With TPSS, we obtain for germanium-site titanium (Ti_Ge) in alpha-cristobalite GeO2 (P41212) (1 out of 8) (remark: doubtful: it includes the strain energy of another functional's geometry) a substitution energy of -4.12 eV.

Calculations on Si2CGe (Pmc21) with HSE12s yield a DOS near E_F (about ±0.4 eV) of 0.044 states/eV per atom.

With LDA, we obtain for a (0001) slab of Mg-Ni compound MgNi3 (P63/mmc) (8.2 Å thin film) a computed band gap E_g of 0.00 eV.

Calculations on the neutral chlorine vacancy (V_Cl) (site 2 of 2) in LaHCl2 (R3m) (28-atom supercell) with rVV10 yield a net μ_spin per cell of 1 μ_B and a maximum spin magnetic moment on a single atom of 0.067 μ_B.

With PBEsol, we obtain for CaMg5Ga2 (Immm) a volume per atom of 22.6 Å3/atom.

With PBEsol+D3(BJ), we obtain for Rb substituting for Cs (3-fold site) in Cs4In2S5 (P-1) (1 in 16) (remark: doubtful: it includes the strain energy of another functional's geometry) a substitution energy of 0.25 eV.

With PBEsol+DMFT, we obtain for a neutral O vacancy (site 1 of 8) in CaLa3Fe4O12 (Pm) (40-atom cell) a max. long-lived d moment (PM state) of 4.614 μ_B and a maximum equal-time d-shell moment of 4.648 μ_B.

With N12-SX, we obtain for a (101) slab of Cs2TeCl4Br2 (I4/mmm) (12.2 Å thin film) a CBM depth below vacuum of 3.00 eV.

With r²SCAN, we obtain for the Cr-Ru-Pt compound CrRu2Pt3 (Amm2) an average distance between Pt and its 12 nearest neighbours of 2.716 angstrom.

Calculations on a (11-20) slab of Fe-Co-Ni compound FeCo3Ni2 (P3m1) (7.4 Å thin film) with PBEsol yield a magnetic moment of 1.50 μ_B/atom.

Calculations on Cs3InF4 (R3m) with r²SCAN yield a second-order elastic constant C44 of 9.79 GPa, a Hill-averaged Poisson ratio of 0.316, a longitudinal wave velocity of the polycrystalline aggregate of 2.692 km s⁻¹, an aggregate shear-wave velocity V_S of 1.397 km s⁻¹ and a Debye temperature from elastic constants of 156.1 K.

Calculations on silver-site zinc (Zn_Ag) (site 2 of 4) in silver vanadium oxide AgVO3 (P1) (1 out of 8) with HSE06 (remark: doubtful: it includes the strain energy of another functional's geometry) yield a substitution energy of -1.39 eV.